compound & case & functional & remark & energy cost of deforming the surface to its adsorbed geometry [eV] & deformation energy of the adsorbate [eV] & interaction term of the adsorption energy, with adsorbate and surface in their deformed geometries [eV] & nonlocal dispersion contribution to the adsorption energy [eV] & ZPE change on adsorption [eV] & highest harmonic vibrational frequency of the adsorbate [1/cm] \\
\hline
O$_{3}$ precursor or reactant on an unpassivated α-Al$_{2}$O$_{3}$(1$\bar{1}$02) surface & coverage 0.82 per nm², intact & r2SCAN+rVV10 & the gap nearly closes, so it's sensitive to the cell and method & 0.75 & 0.24 & -2.37 & -0.21 & 0.04 & 1036 \\